- monoclinic ZrMn2N2 in C2/m, No. 12: r2SCAN+rVV10 energy of formation -1.1 eV/atom
- tetragonal CrK2Cl6 in I4/mmm, No. 139: r2SCAN+U energy of formation -1.6 eV/atom
- hexagonal Ti2BS in P63/mmc, No. 194: DFT (PBE) energy of formation -1.1 eV/atom
- monoclinic GaLa2Ca2Br5 in C2/m, No. 12: rev-vdW-DF2 energy of formation -1.6 eV/atom
- Li2SiN2 in P212121: DFT (r2SCAN) energy of formation -1.1 eV/atom
- tetragonal cadmium thioaluminate (CdAl2S4) in P-42c, No. 112: DFT (r2SCAN) energy of formation -1.1 eV/atom
- orthorhombic Mn4Na4P3N in Pmmn, No. 59: DFT (r2SCAN) energy of formation -0.6 eV/atom
- C3H4O2Se in P1: r2SCAN+D4 energy of formation -0.4 eV/atom
- tetragonal BeHgSiS4 in I-4, No. 82: r2SCAN+rVV10 energy of formation -0.7 eV/atom
- trigonal VKTe2 in P-3m1, No. 164: DFT (PBE) energy of formation -0.6 eV/atom
- tetragonal CoZnSe2 in I-42d, No. 122: r2SCAN+rVV10 energy of formation -0.5 eV/atom
- PdF4 in Fdd2: r2SCAN+rVV10 energy of formation -1.4 eV/atom
- monoclinic NbCoTe2 in P21/c, No. 14: r2SCAN+rVV10 energy of formation -0.4 eV/atom
- trigonal FeBi4Se4 in P-3m1, No. 164: DFT (r2SCAN) energy of formation -0.2 eV/atom
- hexagonal Ir3NiSr2 in P63/mmc, No. 194: DFT (r2SCAN) energy of formation -0.2 eV/atom
- hexagonal MgRbSb in P-6m2, No. 187: HSEsol energy of formation -0.5 eV/atom